Compound & Case & Functional & Remark & Result \\
\hline
low-density amorphous InGaZnO$_{4}$ (5.24 g/cm³) & O atom (neighbours Zn at 1.92 Å (which has 4 O), Ga at 1.92 Å (4 O), Ga at 1.94 Å (4 O), Zn at 2.40 Å (4 O); 2.75 Å from the defect) at an O vacancy holding one H (charge +1; as H on metal; the missing O was bonded to 2 In and 2 Zn; nearest metals In at 2.0 Å, Zn at 2.2 Å, In at 2.2 Å, Zn at 2.3 Å and Ga at 3.4 Å) & HSE06 on r2SCAN geometries & such values missed their lab check; a learned potential made the glass & quadrupole coupling C_Q of ¹⁷O 3.82 MHz; field-gradient asymmetry η 0.12 \\
amorphous In-Ga-Zn-O (In:Ga:Zn = 2:1:1) & O atom (bonded to 3 In and 1 Zn; 3.79 Å from the defect) at interstitial H (charge +1; as a hydroxyl; nearest metals In at 2.6 Å, In at 2.8 Å, In at 2.8 Å, In at 3.0 Å and Ga at 3.1 Å) & HSE06 on r2SCAN geometries & such values missed their lab check; a learned potential made the glass & quadrupole coupling C_Q of ¹⁷O 1.74 MHz \\